Simulation summary

Q: What does GGA-PBEsol give for a (001)-oriented orthorhombic CaCuO2 surface [Cmcm, #63] (7.7 Å film)?
A: The calculated smallest direct gap is 0.605 eV.

Q: What does rVV10 give for a two-dimensional structure of trigonal SnB2O3F2 [P31m, #157] (3 layers)?
A: The mean distance to the nearest neighbour is 1.531 Å, the height between the outermost atoms is 13.34 Å and the mean spacing of the layers is 5.044 Å.

Q: What does HSE06 give for orthorhombic SrCaGa4O8 [Imm2, #44]?
A: The calculated widest gap near the Fermi level is 4.745 eV and the calculated gap between filled and empty levels is 4.745 eV.

Q: What does r²SCAN give for a neutral La vacancy in LaRhGa5 [P4/mmm] (28-atom cell)?
A: The density of states within about 0.4 eV of the Fermi level is 0.361 states/eV per atom.